With r2SCAN+rVV10 with HSE06 band edges, we obtain for C at the P position in SrPTe3 (P2_1/c) (defect formation energy minimized over growth conditions) a formation energy with Fermi level in mid gap of 2.22 eV. With DFT-HSE06, we obtain for O vacancy in Sn3O4 (P42/mbc) (site 8g at 0.33 0.83 0.25) a transition level above valence band (+2/+1) of 0.60 eV, a transition level below conduction band (+2/+1) of 1.76 eV, a transition level above valence band (+1/0) of 0.70 eV, a transition level below conduction band (+1/0) of 1.66 eV, a transition level above valence band (0/-1) of 2.02 eV and a transition level below conduction band (0/-1) of 0.33 eV. With DFT-r2SCAN, we obtain for a random substitutional alloy of Zr0.486Po0.514O2 (Fm-3m) (remark: The cell didn't keep the structure that is given, since its atoms moved up to 0.9 Å from their sites, so its values are those of a distorted form) a formation energy of -2.31 eV/atom. With r2SCAN with HSE06 band edges, we obtain for Cl at the O position in BiTeO4 (C2) (4c site at fractional coordinates (0.1, 0.3, 0.36), growth optimized for forming this defect) a formation energy with Fermi level in mid gap of 1.66 eV. With r2SCAN with HSE06 band edges, we obtain for Si at the Al position in iron trialuminide (P4_2/mnm) (8j site at (0.34, 0.34, 0.26), most favorable growth conditions for the defect) (remark: further charges may be stable) a formation energy with Fermi level in mid gap of 0.03 eV. With r2SCAN+rVV10 with HSE06 band edges, we obtain for K on Ba's site in Ba2YGaTe5 (Cmc21) (site 4a at 0 0.13 0.36) (remark: further charges may be stable) a unpaired electrons (charge 0) of 1 and a unpaired electrons (charge -1) of 0.00. With DFT-r2SCAN, we obtain for the (11-20) surface of CdGa4P4S (R3m) (ending in CdGa4P4S over CdGa4P4S) an empty surface states below conduction bottom of 0.40 eV and a tensile surface stress averaged over directions of 0.6 N/m. With r2SCAN with HSE06 band edges, we obtain for N at the O position in barium gallium niobium oxide Ba2GaNbO6 (Fm-3m) a zero phonon line (electron capture at charge 0) of 3.09 eV, a relaxation energy (electron capture at charge 0) of 1.13 eV, a mean phonon energy (electron capture at charge 0) of 56 meV, a lower bound on the Huang Rhys factor (electron capture at charge 0) of 20.1, a classical barrier to nonradiative capture (electron capture at charge 0) of 0.85 eV and an emission peak if radiative (electron capture at charge 0) of 1.96 eV. With DFT-r2SCAN, we obtain for a neutral missing Eu atom in europium palladium phosphide EuPdP (P6_3/mmc) (at the Eu-rich extreme) a unrelaxed formation energy of 4.69 eV and a change of net moment of -7.2 μB. With DFT-r2SCAN, we obtain for a (20-1) slab of barium vanadium oxide Ba3V4O13 (C2/c) (O termination above O and VO3) a surface energy of 0.46 J/m2. Calculations on a (100) slab of thallium mononitrate-III (O termination above O and NO2) with DFT-r2SCAN yield a surface energy of 0.19 J/m2. With r2SCAN on a learned potential's paths, we obtain for migration of the F vacancy in cubic perovskite RbHgF3 (ion charge: -1, path: the easiest) a migration barrier of 0.20 eV. With DFT-r2SCAN, we obtain for a (101) slab of intermetallic LiPd2Tl (I4/mmm) (half a plane of Li termination above Pd) a tensile surface stress averaged over directions of -0.3 N/m. With r2SCAN+U, we obtain for barium monoferrite (Cmc2_1) an energy above hull of 0.0 meV/atom and a density of 4.77 g/cm³. When it is measured, the density is 4.806 g/cm³ (orthorhombic, X-ray density, XRD Rietveld refinement). With DFT-r2SCAN, we obtain for a (10-11) slab of Sc2AsSe (P6_3/mmc) (Sc termination above As and, on the other side, Se termination above Sc and As) a mean surface energy of 1.05 J/m² and a mean tensile surface stress averaged over directions of 0.7 N/m. Calculations on a (10-10) slab of 4H-aluminium nitride (AlN termination above Al2N2, from the bulk band edges) with DFT-HSE06 yield an ionization energy of 6.70 eV. With DFT-r2SCAN, we obtain for a (041) slab of cesium lithium vanadium oxide Cs2LiVO4 (Cmc2_1) (Cs termination above O, CsLi, 2 O, Li and V, from the bulk band edges) an ionization energy of 4.39 eV. Calculations on a (103) slab of BaRh2GeP (I4mm) (Rh termination above Ge) with DFT-r2SCAN yield a work function of 3.73 eV. Calculations on a (100) slab of calcium nickel zinc phosphide Ca2Ni4ZnP3 (P-4m2) (CaNi2P2 termination above CaNi2ZnP and, on the other side, CaNi2ZnP termination above CaNi2P2) with DFT-r2SCAN yield a mean surface energy of 1.19 J/m² and a mean tensile surface stress averaged over directions of 2.3 N/m. With DFT-r2SCAN, we obtain for a (111) slab of Bi2O2(SeO4) (Ccce) (O termination above 2 Bi) a surface energy of 0.27 J/m2. With DFT-r2SCAN, we obtain for a (100) slab of beryllium polyphosphate (C222_1) (half a plane of O termination above half a plane of P, 2 O, half a plane of O and Be2P, from the bulk band edges) an electron affinity of 2.24 eV. Calculations on a (100) slab of Ba2P7Cl (P2_1/m) (Cl termination above Ba and 2 P) with r2SCAN+rVV10 yield a surface energy of 0.48 J/m2. Calculations on an interstitial H atom in cuprous thiocyanate (P6_3mc) with r2SCAN with HSE06 band edges yield a unpaired electrons (charge +1) of 0.00, a unpaired electrons (charge 0) of 1 and a unpaired electrons (charge -1) of 0.00. Calculations on the C-S pair (C_O–S_O) in alpha-quartz silicon(IV) oxide with PBE0 (remark: C_O–S_O(+3) may not be converged) yield a binding energy (positive if they attract) (C_O(+2) + S_O(+1) → C_O–S_O(+3)) of 0.73 eV.